Calculated properties

Sr-Ag-Sn compound Sr4AgSn3 (Pmm2, #25) | r²SCAN | 4d orbital population per Ag atom (occupied states) 9.9 | Ag 4d-band center vs. EF (occupied states) -4.80 eV | 5s orbital population per Sn atom (occupied states) 1.7 | Sn 5s-band center vs. EF (occupied states) -7.16 eV | 5p orbital population per Sn atom (occupied states) 3.7 | Sn 5p-band center vs. EF (occupied states) -1.79 eV
hexalithium uranate (R-3m, #166) | r²SCAN | 6d orbital population per U atom (occupied states) 1.8 | occupied U 6d band center relative to the valence band maximum -3.05 eV | 5f orbital population per U atom (occupied states) 2.5 | occupied U 5f band center relative to the valence band maximum -1.68 eV | 2p orbital population per O atom (occupied states) 5.0 | occupied O 2p band center relative to the valence band maximum -1.80 eV